DFT results

Task: estimate the PBEsol result for GeSi10C (P3m1) (-1% biaxial strain in the (0001) plane).
Answer: calculated band-gap energy 0.00 eV

Task: estimate the LDA result for YNiGe2 (R-3m).
Answer: calculated band-gap energy 0.00 eV

Q: What does r²SCAN+SOC give for WAl5 (R-3c) (remark: doubtful: it includes the strain energy of another functional's geometry)?
A: The E_f is -0.16 eV atom⁻¹.

Task: estimate the PBEsol result for AuNa3O (Pm-3m) (remark: doubtful).
Answer: static dielectric constant ε_0 11.9

Q: What does rSCAN give for LaLiS2 (R3m)?
A: The E_f is -2.01 eV atom⁻¹.

Task: estimate the SevenNet-l3i5 (machine-learned potential) result for Sr3PbS4 (P4/mmm).
Answer: E_f -1.75 eV atom⁻¹

Q: What does SevenNet-l3i5+D3(BJ) (machine-learned potential) give for TeSe2 (C2) (remark: doubtful: it relaxed to a cell whose proportions differ from the given one's by over 8%)?
A: The lowest q = 0 optical phonon frequency ν_opt (minus sign if imaginary) is 56.73 cm-1.

Q: What does LDA give for HfTa2AlC4 (Pmmm) (remark: doubtful: it includes the strain energy of another functional's geometry)?
A: The E_f is -0.51 eV atom⁻¹.